Calculated properties

Task: estimate the r2SCAN+D4 result for LiC6O5N2H5 [#11].
Answer: density 1.84 g/cm³ and energy above competing phases 179 meV/atom

Q: What does r²SCAN give for Zr15MoO32 [#1]?
A: The bulk modulus is 228 GPa.

Task: estimate the r²SCAN result for Ti6PtZn (100) [#200] (remark: on the Ti2Zn side of (100), next to Ti, at a higher saddle than the lowest, with the bond at 1.21 Å).
Answer: transition-state energy for splitting N2 in r2SCAN -1.301 eV

Q: What does r²SCAN give for ScVO3 [Pnma]?
A: The formation energy is -3.2 eV/atom.